clean Ir(111) surface, surface Ir atom (bonded to 9 Ir, and to N of the adsorbate; 0.1 Å above the adsorbate-free surface's top heavy atom) beside intact adsorbed MeNH2, coverage 0.98 per nm² / r2SCAN ΔSCF on r2SCAN+rVV10 geometries (remark: its lab check passed, but had no case like this) / Ir 4f7/2 binding energy (referenced to the Fermi level, calibrated to one measured line) 60.73 eV / ΔEB(Ir 4f7/2) relative to the substrate line -0.08 eV / Ir 4f7/2 XPS shift due to initial-state effects, measured from the substrate's own peak -0.18 eV / Ir 4f7/2 XPS shift due to final-state effects, measured from the substrate's own peak 0.10 eV
antipolar Pbca phase of HfO2 with Ca and Ta substituted on 3.12% and 6.25% of the cation sites, respectively, stress-free, one quasi-random Hf29Ta2CaO64 cell / HSE06 on r2SCAN+rVV10 geometries (remark: not checked against measurements) / calculated electronic band gap (counting any defect levels) 5.38 eV
orthorhombic intermetallic ZrAl in Cmcm, No. 63, C-vacancy pair (C_{i}–V_{Zr}), in a hole beside the vacant site / RPBE (remark: not checked against measurements) / formation energy relative to that of another arrangement of the same pair -0.62 eV / ΔEf relative to the most stable C site (Zr-rich limit set by E_f = 0 for a native defect) 3.12 eV / ΔEf relative to the most stable C site (Al-rich limit set by E_f = 0 for a native defect) 1.94 eV / formation energy relative to the most stable C site, at the midpoint of the chemical potential range 2.53 eV
amorphous InGaO_x (In/Ga = 2/1), In atom (bonded to 6 O; 2.64 Å from the defect) at an O vacancy (charge 0; the missing O was bonded to 2 In and 1 Ga; nearest metals In at 1.6 Å, Ga at 1.7 Å, In at 2.6 Å, In at 3.3 Å and In at 3.6 Å) / LAK on r2SCAN geometries (remark: such values missed their lab check, which had only other elements; a learned potential made the glass) / quadrupole coupling constant C_Q of ¹¹⁵In -315 MHz
amorphous Ga2O3, O atom (neighbours Ga at 1.83 Å (which has 4 O), Ga at 1.89 Å (5 O), Ga at 2.01 Å (6 O)), defect-free, quenched sample 6, 1 eV broadening, energy scale calibrated to ZnO's measured peak / LAK with a full core hole on r2SCAN geometries (remark: such values missed their lab check; a learned potential made the glass) / O K-edge absorption threshold (taken at a cross-section of 0.25 Mb) 532.78 eV / O K-edge absorption centroid position in the 528–548 eV window 538.83 eV / photon energy of the 1st of 2 absorption maxima at the oxygen K edge 536.0 eV / E_peak (O K-edge XAS, 2nd of 2 peaks) 539.5 eV
fluorine incorporated in place of oxygen in an amorphous oxide of In, Ga and Zn in the atomic ratio 3:2:1, at an O site originally bonded to Ga at 1.87 Å, Zn at 2.04 Å, Zn at 2.09 Å, In at 2.10 Å / r2SCAN (remark: a learned potential made the glass; not checked against measurements; one site in one model; includes a lasting rearrangement of the glass) / Fermi level, counted upwards from the conduction band minimum, at which the ion takes two electrons and parts into a neutral O vacancy and a distant ion (charge +1) 0.88 eV
platinum interstitial in hydrogenated silicon nitride glass (SiN:H), 20 at.% hydrogen, mean over cells' lowest sites / r2SCAN+rVV10 on r2SCAN geometries (remark: not checked against measurements; the glass is a bond-switching model; charge or spin leaves the guest in some cells) / (0/+2) level relative to the valence band maximum 0.46 eV / (-1/0) level relative to the valence band maximum 3.05 eV
borosilicate glass with four B to 15 Si (modelled as Si30B8O72), reaction Si-O + NH3 → Si-NH2 + H-O of one molecule with one Si-O bond, at one 1.61 Å bond picked as typical, with the attacked Si bonded to 4 O, and the leaving O to 2 Si at an angle of 153° to the bond, with the molecule beside it, before it reacts / r2SCAN+rVV10 (remark: the glass is a bond-switching model; other bonds change too) / net Bader charge of the silicon atom under attack 3.27 e / AIM charge on the departing oxygen atom -1.63 e / atoms-in-molecules (AIM) net charge of the molecule's nitrogen -1.32 e / Bader charge q(H) of the transferred atom 0.46 e